First-principles data

orthorhombic YPd2Ge (Pnma); r2SCAN; crystal density 8.53 g/cm^3; energy relative to competing phases -27 meV atom⁻¹; N(EF) 0.34 per eV per atom
orthorhombic PON (I2_12_12_1); HSE06; calculated lowest direct bandgap 7.28 eV
tetragonal GdPtAl3 (I4mm); r2SCAN (remark: the magnetic order is undecided); largest atomic magnetic moment 7.12 Bohr magnetons; saturation magnetization 0.88 T; spin polarization ratio at the Fermi energy (absolute value) 10 %; E(lowest non-FM order) − E(FM) 0.0 meV per magnetic atom
Rb2ScReO6 (P-31c); r2SCAN; formation energy per atom -2.35 eV/atom